Calculated properties

Within DFT-HSE06, In substituting for Nb in C15 NbCr2 in Fd-3m (1 in 8) is found to have a density of states within about 0.4 eV of the Fermi level of 0.538 states/eV per atom.
Within optB88-vdW, tetragonal Mg2MnIr5B2 in P4/mbm (remark: not the ground state) is found to have a density of states within about 0.4 eV of the Fermi level of 0.363 states/eV per atom, a spin polarisation near the Fermi level of 35.82 % and a largest spin moment on one atom of 2.773 μB.
Al(Fe) (site 2 of 2) in rhombohedral Mn3Fe4 in R3 (1 out of 20) was studied in DFT-r2SCAN (remark: doubtful: the cells may be in different spin or electronic states, so their differences needn't come from the stated change), where its density of states within about 0.4 eV of the Fermi level equals 0.778 states/eV per atom, its spin polarisation near the Fermi level equals -22.94 %, its net spin moment of the cell equals 56.62 μB and its largest spin moment on one atom equals 3.755 μB.
Within DFT-r2SCAN, monoclinic Nb6CP2 in C2/m is found to have a density of states within about 0.4 eV of the Fermi level of 0.434 states/eV per atom.
Within BLYP, tetragonal AgCu2 in I4/mmm is found to have a density of states within about 0.4 eV of the Fermi level of 0.288 states/eV per atom.
Ga(Pd)^{×} in tetragonal CaPtPdGa2 in P4/nmm (supercell of 30 atoms) was studied in AM05, where its density of states within about 0.4 eV of the Fermi level equals 0.476 states/eV per atom.
W(V) (site 1 of 5) in monoclinic V11Ru in C2/m (1 out of 22) was studied in DFT-HSE06, where its density of states within about 0.4 eV of the Fermi level equals 0.937 states/eV per atom.
Ag(Mg) in cubic ordered SrMg0.5Zn0.5 in Fm-3m (1 out of 8) was studied in r2SCAN+D3(BJ), where its density of states within about 0.4 eV of the Fermi level equals 0.758 states/eV per atom.
Within DFT-PBEsol, Bi(V) in trigonal CV2 in P-3m1 (1 out of 18) is found to have a density of states within about 0.4 eV of the Fermi level of 0.568 states/eV per atom.
Within DFT-PBEsol, W(Pt) in tetragonal PtMn in P4/mmm (1 out of 16) (remark: doubtful: the run may have ended in a false, metastable or unconverged electronic or spin state) is found to have a density of states within about 0.4 eV of the Fermi level of 0.710 states/eV per atom and a largest spin moment on one atom of 3.408 μB.
tetragonal Sr2Au4Al3Ge in P-4m2 was studied in MGGAC, where its density of states within about 0.4 eV of the Fermi level equals 0.387 states/eV per atom.
Al(Ge) (site 1 of 3) in orthorhombic La2Ni3RhGe4 in C222 (1 out of 12) was studied in DFT-HSE06, where its density of states within about 0.4 eV of the Fermi level equals 0.457 states/eV per atom.
Within DFT-r2SCAN, orthorhombic HfZr2Au2NiAl3 in Amm2 is found to have a density of states within about 0.4 eV of the Fermi level of 0.410 states/eV per atom.
Ga(Sb) in A15 V3Sb in Pm-3n (1 out of 8) was studied in r2SCAN-L, where its density of states within about 0.4 eV of the Fermi level equals 0.991 states/eV per atom.
Within LAK, V(Ir)^{×} (next to 10 Ir and 2 W) in cubic WIr7 in Fm-3m (supercell of 32 atoms) is found to have a density of states within about 0.4 eV of the Fermi level of 0.710 states/eV per atom.
Sc(i)^{×} in tetragonal MgYSc2O in P4/mmm (supercell of 30 atoms) was studied in vdW-DF2, where its density of states within about 0.4 eV of the Fermi level equals 0.851 states/eV per atom.
Ta2Se in P4/nmm was studied in LAK, where its density of states within about 0.4 eV of the Fermi level equals 0.543 states/eV per atom.
Ta(Mo) in triclinic Ti2WMoC3 in P1 (1 out of 4) was studied in DFT-r2SCAN, where its density of states within about 0.4 eV of the Fermi level equals 0.350 states/eV per atom.
Within DFT-PBEsol, N(i)^{×} in tetragonal CaAg2Ga2 in P4/nmm (supercell of 30 atoms) is found to have a density of states within about 0.4 eV of the Fermi level of 0.396 states/eV per atom.
Nb2Te3Se3 in Pm was studied in HSE06+D3(BJ), where its density of states within about 0.4 eV of the Fermi level equals 0.272 states/eV per atom.
Within mBEEF, tetragonal ordered Mg0.25Cd0.25Hg0.5Te0.875Se0.125 in I4mm is found to have a density of states within about 0.4 eV of the Fermi level of 0.421 states/eV per atom.
Within r2SCAN+SOC, Y(i)^{×} in hexagonal Y3PtAl3Si2 in P-62m (supercell of 27 atoms) is found to have a density of states within about 0.4 eV of the Fermi level of 0.384 states/eV per atom.
Li(Pd) (site 3 of 5) in tetragonal Pd12Au3Bi in P4/mmm (1 out of 24) was studied in DFT-r2SCAN, where its density of states within about 0.4 eV of the Fermi level equals 0.946 states/eV per atom.
Sb(Ge) in orthorhombic Ba4GeP in Fddd (1 out of 4) was studied in DFT (LDA), where its density of states within about 0.4 eV of the Fermi level equals 1.056 states/eV per atom.